Task: estimate the r2SCAN meta-GGA result for CsSi (P-43n).
Answer: occupation n_5p per Cs atom 5.9, VBM-referenced center of mass of the occupied Cs 5p partial DOS -9.57 eV, occupation n_3p per Si atom 3.1 and VBM-referenced center of mass of the occupied Si 3p partial DOS -1.49 eV

Q: What does r2SCAN meta-GGA give for Mg3GeN (Pm-3m)?
A: The Vzz(Mg) is -4.03 ×10²¹ V/m², the EFG asymmetry parameter η at the Mg site is 0.00, the Mg quadrupolar coupling constant CQ (absolute value) is 19.4 MHz, the highest NQR transition frequency for Mg is 5.82 MHz, the Vzz(Ge) is 0.00 ×10²¹ V/m² and the Vzz(N) is 0.00 ×10²¹ V/m².

Task: estimate the r2SCAN meta-GGA result for rock-salt lanthanum nitride.
Answer: electron DOS effective mass 0.70 m_e, effective conduction band density of states (300 K) 1.5e+19 cm⁻³, energy separation between the two lowest conduction bands 3.80 eV, hole effective mass 0.68 m_e, density of states effective mass of holes 2.2 m_e and valence-band effective DOS at 300 K 8e+19 cm⁻³

Task: estimate the r2SCAN meta-GGA result for Nb3Co4B7 (Cmcm).
Answer: Curie–Weiss temperature 80 K

Q: What does HSE06 hybrid DFT give for HgAsS2Br (P21/m)?
A: The theoretical energy gap is 1.61 eV.

Task: estimate the r2SCAN meta-GGA result for NbVNi2 (P4/mmm).
Answer: color coordinate L* 80, CIELAB a* (+ red, − green) 1, b* value 4 and C* value in CIELAB color space 4

Q: What does r2SCAN+rVV10 give for Rb2LiGaBi2 (Ibam)?
A: The mh* (∥ a) is 0.27 m_e, the effective mass of holes in the c direction is 0.56 m_e and the hole mass along the b-axis is 12 m_e.

Task: estimate the r2SCAN shifted to the HSE06 gap result for Li6Pu2O7 (P-1).
Answer: n(0) 1.86, electronic dielectric constant 3.47, 589 nm refractive index 1.92, optical anisotropy Δn in the long-wavelength limit 0.209, Δn at 589 nm 0.259 and V-number 19

Q: What does r2SCAN meta-GGA give for Co5Ni6Ir (Immm)?
A: The ⟨q_Bader⟩(Co) is 0.20 e, the ⟨q_Bader⟩(Ni) is -0.06 e and the ⟨q_Bader⟩(Ir) is -0.65 e.

Q: What does r2SCAN+U+rVV10 give for K2HgMnCl6 (P-1)?
A: The electron DOS effective mass is 0.49 m_e, the effective conduction band density of states (300 K) is 8.7e+18 cm⁻³, the energy distance to the next-lowest conduction band with the same spin orientation is 0.77 eV, the hole effective mass is 0.71 m_e, the density of states effective mass of holes is 1.6 m_e and the valence-band effective DOS at 300 K is 5e+19 cm⁻³.

Task: estimate the r2SCAN meta-GGA result for Li2LaNpO2Se2 (P4mm).
Answer: highest spin moment in any atom-centred sphere 3.32 μ_B

Task: estimate the HSE06 hybrid DFT result for SrMoAsO6 (P312).
Answer: theoretical direct band gap 2.15 eV

Q: What does r2SCAN meta-GGA give for LaYPtAg (F-43m)?
A: The DOS(EF) is 0.67 per eV per atom.

Q: What does r2SCAN + SOC give for LiGeBS4 (I-4)?
A: The spin splitting ΔEVB is 0.00 meV, the spin-splitting parameter α of the valence band is 0.07 eV Å and the CB spin splitting is 0.00 meV.

Task: estimate the r2SCAN+rVV10 result for La6P3TeS2 (C2/m).
Answer: nearest-neighbour La–P distance 2.90 angstrom, nearest-neighbour La–S distance 3.02 angstrom and nearest-neighbour La–Te distance 3.17 angstrom

Q: What does r2SCAN+U give for SrNi3(CO3)4 (R32)?
A: The valence-band effective DOS at 300 K is 8.1e+19 cm⁻³, the E(VB) − E(VB−1) in the spin channel of the valence-band maximum is 0.11 eV and the energy separation between the spin-up and spin-down valence-band maxima is 0.21 eV.